With r²SCAN+rVV10, we obtain for Na3Ce3PaS8 (space group R-3m) a ⟨q_Bader⟩(Na) of 0.87 e, a ⟨q_Bader⟩(Ce) of 1.88 e, a ⟨q_Bader⟩(Pa) of 2.23 e and a ⟨q_Bader⟩(S) of -1.31 e.
With r²SCAN+U, we obtain for Li3Sr2MoO6 (space group C2/m) an antiferromagnetic ordering temperature of 3.8 K, a mean-field critical temperature of 11 K and a TCW of -9.8 K.
Calculations on LaIrSn3 (space group Pmn21) with DFT (r2SCAN) yield an electric field gradient Vzz at La of -11.9 ×10²¹ V/m², an asymmetry parameter η of the La EFG tensor of 0.17, a size of the La NMR quadrupolar coupling CQ of 59.4 MHz and a highest pure quadrupole resonance frequency of lanthanum of 12.7 MHz.
With r²SCAN+U+rVV10, we obtain for Mn2VBr6 (space group C2/m) an electric field gradient Vzz at Mn of 0.30 ×10²¹ V/m², an asymmetry parameter η of the Mn EFG tensor of 0.10, a size of the Mn NMR quadrupolar coupling CQ of 2.36 MHz, a highest pure quadrupole resonance frequency of manganese of 0.707 MHz, an electric field gradient Vzz at V of 0.30 ×10²¹ V/m² and an asymmetry parameter η of the V EFG tensor of 0.07.
Calculations on tetragonal ordered AlAs0.5P0.5 (space group P-4m2) with DFT (r2SCAN) yield a mean energy of the filled phosphorus 3p states measured from the valence band edge of -2.67 eV.
Calculations on Zr3IrPt2Al3 (space group P-62m) with DFT (r2SCAN) yield a bulk modulus B of 167 GPa.
With hybrid DFT (HSE06), we obtain for tetragonal GaMoO4 (space group I41md) a calculated minimum direct band gap of 2.46 eV.
With DFT (r2SCAN), we obtain for tetragonal HfTa4Fe5 (space group P4/mmm) a mean ε2 over 800–2500 nm (interband only, no Drude term) of 24.
Calculations on tetragonal YTaCo2 (space group P4/mmm) with DFT (r2SCAN) yield a mean ε2 over 800–2500 nm (interband only, no Drude term) of 21.
Calculations on monoclinic Cr5SnSe8 (space group Cm) with DFT (r2SCAN) yield a density of states at the Fermi level with spin-orbit coupling of 0.22 per eV per atom.
Calculations on tetragonal CrNiRh2 (space group P4/mmm) with DFT (r2SCAN) yield an interband part of Im ε(ω) at a photon energy of 0.5 eV of 76, an interband part of Im ε(ω) at a photon energy of 0.75 eV of 47, an interband part of Im ε(ω) at a photon energy of 1 eV of 38, an interband part of Im ε(ω) at a photon energy of 1.25 eV of 38, an interband part of Im ε(ω) at a photon energy of 1.5 eV of 37 and an interband part of Im ε(ω) at a photon energy of 2 eV of 42.
With DFT (r2SCAN), we obtain for recoil-free γ-ray resonance absorption by antimony-121 in orthorhombic Na4Au2SbAs (space group Amm2) a δ(Sb) relative to InSb of 1.04 mm/s, a Sb Mössbauer quadrupole coupling constant e²qQ of 5.67 mm/s, an electric field gradient Vzz at Sb of -12.9 ×10²¹ V/m² and an asymmetry parameter η of the Sb EFG tensor of 0.37.
With r²SCAN+rVV10 shifted to the HSE06 gap, we obtain for monoclinic SrPaCl6 (space group C2/m) a lowest photon energy with direct absorption coefficient α_dir ≥ 1 μm⁻¹ of 4.58 eV, a calculated optical absorption onset relative to Eg of 1.29 eV, a lowest photon energy with direct absorption coefficient α_dir ≥ 10 μm⁻¹ of 6.51 eV, a direct-transition absorption coefficient α(589 nm) of 0.00 per μm and a maximum theoretical PV efficiency for a 0.5-micrometer-thick absorber (direct absorption only) of 0.2 %.
Calculations on Mg8PdCu2 (space group Immm) with DFT (r2SCAN) yield a Bader volume averaged over Mg sites of 7.8 Å^3, a Bader volume averaged over Pd sites of 52.6 Å^3 and a Bader volume averaged over Cu sites of 43.5 Å^3.
With r²SCAN+rVV10, we obtain for triclinic C14H14N4O2 (space group P-1) a C 2p PDOS per atom integrated over occupied states of 2.7, a mean energy of the filled carbon 2p states measured from the valence band edge of -4.81 eV, a H 1s PDOS per atom integrated over occupied states of 0.7, a mean energy of the filled hydrogen 1s states measured from the valence band edge of -5.23 eV, an O 2p PDOS per atom integrated over occupied states of 4.6 and a mean energy of the filled oxygen 2p states measured from the valence band edge of -3.08 eV.
With DFT (r2SCAN), we obtain for Rh2MnIn (space group Fm-3m) a colour parameter L* of 77, a redness (a*) of 0.00, a CIE 1976 b* coordinate of 2 and a CIELAB chroma of 2.
Calculations on tetragonal Mn6AlSi (space group P4/mmm) with DFT (r2SCAN) yield a DOS at EF of 0.46 per eV per atom.
Calculations on orthorhombic C4H4Br2O2 (space group Pbca) with r²SCAN+rVV10 yield an energy separation between the two highest valence bands of 0.00 eV.
Calculations on rhombohedral Sc3Co7Zn2 (space group R-3m) with DFT (r2SCAN) yield an electric field gradient Vzz at Zn of -6.97 ×10²¹ V/m², an asymmetry parameter η of the Zn EFG tensor of 0.00, a size of the Zn NMR quadrupolar coupling CQ of 20.6 MHz and a highest pure quadrupole resonance frequency of zinc of 6.17 MHz.
With DFT (r2SCAN), we obtain for SbO(AsO4) (space group P212121) an elastic constant C44 of 57.2 GPa, an elastic constant C55 of 67.2 GPa and an elastic constant C66 of 68.7 GPa.
Calculations on tetragonal MgHfZrAg (space group P4mm) with DFT (r2SCAN) yield a bulk modulus B of 82 GPa.
With r²SCAN+rVV10, we obtain for monoclinic BiIn2GaS6 (space group P21/m) an in-plane electron effective mass of 0.46 m_0, an electron DOS effective mass of 0.96 m_0, a Nc at room temperature of 2.3e+19 cm⁻³, an energy separation to the next conduction band of 0.00 eV, a hole effective mass of 1.6 m_0 and a hole mass mh along the layers of 1.6 m_0.
With DFT (r2SCAN), we obtain for monoclinic Mg2Ag3Ga2 (space group C2/m) a nearest-neighbour Ga–Ga distance of 2.53 Å, a first-neighbor distance r(Ag–Ga) of 2.64 Å and a first-neighbor distance r(Mg–Ga) of 2.76 Å.
Calculations on hexagonal MoCrGaC (space group P-6m2) with DFT (r2SCAN) yield a site-projected magnetic moment of Mo of -0.05 μB, a site-projected magnetic moment of Cr of 1.98 μB and a site-projected magnetic moment of C of -0.11 μB.
With r²SCAN+rVV10 shifted to the HSE06 gap, we obtain for triclinic C24H10Cr2F4O10P2 (space group P-1) a refractive index in the long-wavelength limit of 1.89, a high-frequency relative permittivity of 3.56, an optical constant n at 589 nm of 1.96, a long-wavelength refractive-index anisotropy of 0.184, a double refraction for 589 nm light of 0.200 and a reciprocal dispersive power of 16.
With DFT (r2SCAN), we obtain for In2Ga3Bi (space group C2/m) an In 5s PDOS at EF (states/eV/In atom) of 0.13, an In 5p PDOS at EF (states/eV/In atom) of 0.26, a Ga 4s PDOS at EF (states/eV/Ga atom) of 0.054, a Ga 4p PDOS at EF (states/eV/Ga atom) of 0.27, a Bi 6s PDOS at EF (states/eV/Bi atom) of 0.037 and a Bi 6p PDOS at EF (states/eV/Bi atom) of 0.43.
Calculations on hexagonal Zr3SnN2 (space group P63/mmc) with DFT (r2SCAN) yield a N 2p PDOS per atom integrated over occupied states of 4.1 and a N 2p-band center vs. EF (occupied states) of -5.27 eV.
With hybrid DFT (HSE06), we obtain for Cs2AgTaS4 (space group Fddd) a calculated band gap Eg of 3.50 eV.
With DFT (r2SCAN), we obtain for rhombohedral La3Ir8In (space group R3m) a nearest-neighbour Ir–Ir distance of 2.67 Å, a first-neighbor distance r(Ir–In) of 3.09 Å and a first-neighbor distance r(La–Ir) of 3.09 Å.
With DFT (r2SCAN), we obtain for triclinic BaMgZn2F8 (space group P-1) a size of the Mg NMR quadrupolar coupling CQ of 5.25 MHz, a highest pure quadrupole resonance frequency of magnesium of 1.40 MHz, an electric field gradient Vzz at Zn of 7.75 ×10²¹ V/m², an asymmetry parameter η of the Zn EFG tensor of 0.21, a size of the Zn NMR quadrupolar coupling CQ of 22.9 MHz and a highest pure quadrupole resonance frequency of zinc of 6.80 MHz.
Calculations on YTh3O8 (space group C2/m) with DFT (r2SCAN) yield a first-neighbor distance r(Y–O) of 2.32 Å and a first-neighbor distance r(Th–O) of 2.40 Å.
Calculations on monoclinic BaBeUS4 (space group P21/m) with DFT (r2SCAN) yield a size of the Be NMR quadrupolar coupling CQ of 0.047 MHz and a highest pure quadrupole resonance frequency of beryllium of 0.025 MHz.